{"compound": "ZrBr3Cl", "space_group": "P1", "method": "PBE+D3(BJ)", "mean atomic volume [Å^3/atom]": 31.1}